S3 Sb2 (space group R-3m), substitutional lead impurity at the antimony site (Pb$_{Sb}$), biaxial ε$_∥$ = -0.5% on (0001), 12.5% Pb / PBE+D3(BJ) / lattice constant a 3.863 Å / unit-cell parameter c 27.16 Å / average distance from the dopant site to its 6 nearest neighbors 2.881 Å / ΔV$_{atom}$/V$_{atom}$ -0.604 %
Li4 Mg2 Si1 Sn1 (space group Cmm2) / PBEsol / lattice constant a 9.188 Å / unit cell dimension b 9.192 Å / unit-cell parameter c 6.555 Å
Ru2P (space group Fm-3m), Fe substituting for Ru, 1 in 16 / PBEsol / lattice constant a 5.480 Å / average distance from the dopant site to its 4 nearest neighbors 2.422 Å / ΔV$_{atom}$/V$_{atom}$ -0.557 %
K1 La1 S4 Si1 (space group P2$_1$/m), substitutional chlorine impurity at the sulfur site (Cl$_{S}$) (site 3 of 3), doped with 12.5% chlorine / r2SCAN / lattice constant a 6.462 Å / unit cell dimension b 6.627 Å / unit-cell parameter c 8.949 Å / mean shortest interatomic distance from the doping site 2.904 Å / ΔV$_{atom}$/V$_{atom}$ 0.807 %
Cu4 K1 S3 (space group P4/mmm) / r2SCAN / lattice constant a 3.853 Å / unit-cell parameter c 9.312 Å; vs expt.: a = 3.908, c = 9.28 Å (Cu4 K1 S3 type, single crystal, X-ray diffraction)
Al1 O3 Sc1 (space group R3m), substitutional titanium impurity at the scandium site (Ti$_{Sc}$), 1-in-7 replacement / PBEsol / lattice constant a 3.198 Å / unit-cell parameter c 17.47 Å / average distance from the dopant site to its 6 nearest neighbors 2.061 Å / ΔV$_{atom}$/V$_{atom}$ -0.713 %
Al6 N8 Si1 Zn1 (space group Pm) / PBE / lattice constant a 5.024 Å / unit cell dimension b 6.296 Å / unit-cell parameter c 5.386 Å
Al2 C1 Te1 (space group R3m), substitutional cadmium impurity at the aluminum site (Cd$_{Al}$) (4-fold site), 1-in-32 replacement / PBEsol / lattice constant a 3.597 Å / unit-cell parameter c 20.26 Å / mean shortest interatomic distance from the doping site 2.155 Å / ΔV$_{atom}$/V$_{atom}$ 0.229 %
Mo1 Ta1, (010) surface slab, ~9 Å thick ({110} of the parent cubic lattice) / PBE / lattice constant a 3.237 Å / unit cell dimension b 4.481 Å / mean nearest-neighbour distance 2.737 Å / out-of-plane distance between the outermost atoms 6.985 Å
Ti2GeSi3 (space group C2) / PBE / lattice constant a 4.872 Å / unit cell dimension b 8.375 Å / unit-cell parameter c 4.957 Å / mass per unit volume 4.759 g cm⁻³ / mean nearest-neighbour distance 2.570 Å / lattice angle β of the conventional cell 119.4 °
S2 Se2 Sn1 Zr1 (space group P3m1), substitutional indium impurity at the tin site (In$_{Sn}$), 1-in-4 replacement / PBE+D3(BJ) / lattice constant a 3.698 Å / average distance from the dopant site to its 6 nearest neighbors 2.679 Å
Al4P2AsSb (space group Pmm2), Si substituting for As, 1 in 4 / PBEsol / lattice constant a 3.971 Å / unit cell dimension b 8.044 Å / unit-cell parameter c 5.766 Å / average distance from the dopant site to its 4 nearest neighbors 2.399 Å / ΔV$_{atom}$/V$_{atom}$ -0.079 %
B4 Th1 W1 (space group Cmmm), substitutional yttrium impurity at the thorium site (Y$_{Th}$), 1-in-4 replacement / r2SCAN / lattice constant a 7.490 Å / unit cell dimension b 9.623 Å / unit-cell parameter c 3.727 Å / average distance from the dopant site to its 18 nearest neighbors 2.887 Å / ΔV$_{atom}$/V$_{atom}$ -1.531 %
Bi1 Li7 O6 (space group R3), substitutional nitrogen impurity at the oxygen site (N$_{O}$) (5-fold site), 1-in-12 replacement / PBEsol / lattice constant a 5.631 Å / unit-cell parameter c 15.17 Å / average distance from the dopant site to its 5 nearest neighbors 2.089 Å / ΔV$_{atom}$/V$_{atom}$ 1.476 %
kesterite Cu$_2$ZnSnSe$_4$ (space group I-4), substitutional lead impurity at the tin site (Pb$_{Sn}$), 1-in-4 replacement / PBEsol / lattice constant a 5.684 Å / unit-cell parameter c 11.35 Å / average distance from the dopant site to its 4 nearest neighbors 2.707 Å / ΔV$_{atom}$/V$_{atom}$ 0.796 %
CdO (space group Fm-3m), In substituting for Cd, 25% In / r2SCAN / lattice constant a 4.759 Å / average distance from the dopant site to its 6 nearest neighbors 2.379 Å / ΔV$_{atom}$/V$_{atom}$ 2.190 %
O2 Sn1, (100) surface slab, slab thickness of about 11 Å / PBEsol / lattice constant a 3.191 Å / unit cell dimension b 10.66 Å / mean nearest-neighbour distance 2.042 Å / out-of-plane distance between the outermost atoms 10.42 Å
CdZn4Se5 (space group I-4m2) / LDA / lattice constant a 3.997 Å / unit-cell parameter c 28.48 Å / mass per unit volume 5.613 g cm⁻³ / mean nearest-neighbour distance 2.438 Å / shortest interatomic distance 2.417 Å
C5 Hf4 Nb1 (space group I4/mmm) / PBEsol / lattice constant a 3.235 Å / unit-cell parameter c 22.82 Å / mass per unit volume 12.06 g cm⁻³ / mean nearest-neighbour distance 2.262 Å / shortest interatomic distance 2.228 Å
rutile-type IrO$_2$ / r2SCAN / lattice constant a 4.508 Å / unit-cell parameter c 3.177 Å; vs expt.: a = 4.49, c = 3.14 Å (rutile)
Bi2 Te3 (space group R-3m) / PBE+D3(BJ) / lattice constant a 4.389 Å / unit-cell parameter c 30.18 Å / mass per unit volume 7.924 g cm⁻³ / mean nearest-neighbour distance 3.105 Å / mean spacing of neighbouring layers 10.06 Å; vs expt.: a = 4.38 Å (trigonal), density 7.7 g/cm³ (tetradymite)
Al3 Co1 Cu1 Ni1 (space group C2), substitutional iron impurity at the nickel site (Fe$_{Ni}$), 1-in-4 replacement / PBEsol / lattice constant a 4.085 Å / unit cell dimension b 12.30 Å / unit-cell parameter c 2.844 Å / average distance from the dopant site to its 8 nearest neighbors 2.471 Å / ΔV$_{atom}$/V$_{atom}$ -0.237 %
t-Te, phosphorus on a lattice site (P$_{Te}$), 1-in-27 replacement / PBE+D3(BJ) / lattice constant a 4.376 Å / unit-cell parameter c 5.700 Å / average distance from the dopant site to its 2 nearest neighbors 2.567 Å / ΔV$_{atom}$/V$_{atom}$ -2.589 %
Cd1 Pb1 S1 Te1 (space group R3m), substitutional arsenic impurity at the tellurium site (As$_{Te}$), doped with 14.3% arsenic / r2SCAN / lattice constant a 4.215 Å / unit-cell parameter c 20.82 Å / average distance from the dopant site to its 6 nearest neighbors 2.915 Å / ΔV$_{atom}$/V$_{atom}$ -1.697 %